We ran GGA-PBEsol on V3Co2Ir [C2/m] and found that its cell volume per atom is 12.0 A^3/atom.
When In$_{2}$Al$_{5}$N$_{4}$As$_{3}$ [Cm] is calculated with optB86b-vdW, the D(E) averaged from about 0.4 eV below to about 0.4 eV above E$_{F}$ is 0.104 states/eV per atom.